Computed values

DFT (r2SCAN) run on silicon at the coincidence-lattice interface of ruthenium (0001) with the titanium-terminated (111) face of TiN, one solute atom per 1.01 nm², matched at 16:13 surface cells, rotated by 13.9°, TiN strained by 0.3% and 0.3% (remark: not checked against measurements; an idealized interface, with no sites tried inside the TiN; the conductor would break within itself first) finished: free-surface segregation energy of a substitutional solute in ruthenium, segregated to the Ru fracture surface (negative if bound) = -1.16 eV
harmonic transition-state theory on RPBE//rev-vdW-DF2 run on decomposition of surface-bound HCOOH to surface-bound CHOH and O on Mo(110) with 8.9 coadsorbed Cl atoms per nm², 1.12 nm² cell (remark: the layer rearranges into a higher form than its reference, and a lower one may exist) finished: decadic logarithm of the forward rate coefficient in s⁻¹ at 200 °C = -6.9, decadic logarithm of the forward rate coefficient in s⁻¹ at 300 °C = -3.9, decadic logarithm of the forward rate coefficient in s⁻¹ at 400 °C = -1.9, log10 of the reverse rate constant in s⁻¹ at 300 °C, per site at unit coverages = 5.1
r2SCAN + SOC run on D022 niobium trialuminide, D022 structure (remark: not checked against measurements) finished: total Fermi surface area, summed over both spins = 3.72 Å⁻², average Fermi velocity = 3.88 ×10⁵ m/s, DOS at E_F = 0.141 states/(eV atom)
LDA on r2SCAN+rVV10 geometries run on freestanding (010)-oriented ZrO2 thin film 4 cation layers thick, cut from the ferroelectric orthorhombic Pca2_1 phase, polar axis c, with 2 × (O replaced by 2 F) on each face per 27 Å² cell (remark: not checked against measurements) finished: relative energy of the parent bulk polymorph, referenced to bulk monoclinic P21/c = 40.1 meV per cation
rev-vdW-DF2 run on reaction of adsorbed cyclo[CH(O)CHCHCHCHCH] with adsorbed O to adsorbed cyclo[CCHCH(O)CHCHCH] and OH on Ru(0001) (remark: this method missed its lab check) finished: activation barrier from reactants adsorbed at infinite separation = 1.78 eV
PBE0-D3(BJ)/SMD//B3LYP-D4 run on reaction of Si(NH2)2F-N(SiH3)2 (SiN cluster model) with liquid water to break the Si-N bond, 3 further explicit waters, in pure water, an alternative to the lowest path found, associative path (remark: this method missed its lab check; ωB97M-V's Si-N barriers are far below those from measured etch rates) finished: maximum Gibbs energy rise from the reactants or any minimum to a later transition state at 25 °C = 68.8 kJ mol⁻¹
HSE06+rVV10 on r2SCAN+rVV10 geometries run on single Pd atom on unsupported monolayer hexagonal BN with a six-atom ring hole passivated by 6 H, one per rim atom (remark: not checked against measurements; leaving the opening costs more) finished: permeation barrier across the sheet, referenced to the landing site = 0.03 eV
r2SCAN+rVV10 run on clean Ge(001)-2×1, reaction P (adatom) + Ge (top layer) → P (top layer) + Ge (adatom) (incorporation of an adatom), 2.56 nm² cell finished: ⟨r⟩ of the P–host bonds with P in the adatom position = 2.36 angstrom, average P–host bond length for P in the top layer = 2.39 angstrom